Computed values

| Formula | Symmetry | Method | Average electron effective mass [m₀] |
|---|---|---|---|
| HfSn3O8 | C2/m | DFT (PBEsol) | 0.27 |